Simulation summary

With r2SCAN+rVV10, we obtain for the reaction [C5H14NSi]* + Mo(NMe2)4 → NMe2* + [C5H14NSi]Mo(NMe2)3* (Mo(NMe2)4 = tetrakis(dimethylamido)molybdenum) at a full inhibitor layer of (dimethylamino)trimethylsilane (bound by SiMe3(NMe2) → SiC5H14N* + ½ H2; 2.0 per nm²) on bare W(110) (1.48 nm² cell) a net Bader charge of the reacting W atom at the TS of 0.27 e and a net Bader charge of the reacting Mo atom at the TS of 1.76 e.